LAK on r2SCAN geometries gives an O atom (bonded to 2 In and 2 Zn; to 2 In and 1 Zn without the defect; 3.57 Å from the defect) at an O vacancy (charge +2; the missing O was bonded to 1 In, 1 Ga and 1 Zn; nearest metals Ga at 2.1 Å, In at 2.4 Å, Zn at 2.4 Å, Zn at 2.8 Å and In at 3.2 Å) in reduced-density amorphous InGaZnO4 (ρ = 5.24 g cm⁻³) (remark: such values missed their lab check; a learned potential made the glass) a C_Q (e²qQ/h) of ¹⁷O of 3.04 MHz.
HSE06 on r2SCAN geometries predicts that an O atom (of a hydroxyl; neighbours In at 2.04 Å (which has 5 O), In at 2.16 Å (6 O); H at 0.984 Å; 0.98 Å from the defect) at interstitial H (charge -1; as a hydroxyl; nearest metals In at 2.6 Å, In at 2.7 Å, In at 2.9 Å, In at 2.9 Å and Ga at 3.2 Å) in In-Ga-Zn oxide (amorphous, 3:2:1 metal atomic ratio) (remark: such values missed their lab check; a learned potential made the glass; it may ionize in a larger cell; metals trap two of the electrons, and in HSE06 such forms are almost never as stable as charge +1; the sign means little, as η is near 1) has a C_Q (e²qQ/h) of ¹⁷O of 6.21 MHz and an electric field gradient asymmetry parameter of 0.76.
r2SCAN predicts that an O atom (bonded to 3 In and 1 Ga at 1.85 to 2.23 Å) in In-Ga-Zn oxide (amorphous, 10:1:1 metal atomic ratio) (quenched structure 4, no defects) (remark: such values missed their lab check; a learned potential made the glass) has a C_Q (e²qQ/h) of ¹⁷O of 2.08 MHz and an electric field gradient asymmetry parameter of 0.69.
LAK on r2SCAN geometries predicts that an O atom (bonded to 2 Ga and 1 Zn; 2.09 Å from the defect) at interstitial H (charge -1; as a hydroxyl; nearest metals Ga at 2.4 Å, Zn at 2.5 Å, Zn at 2.6 Å, Zn at 2.7 Å and Ga at 2.9 Å) in amorphous In-Ga-Zn oxide (In:Ga:Zn = 1:3:6) (remark: such values missed their lab check; a learned potential made the glass; metals trap two of the electrons, and in HSE06 such forms are almost never as stable as charge +1; includes a lasting rearrangement of the glass) has a C_Q (e²qQ/h) of ¹⁷O of 3.46 MHz.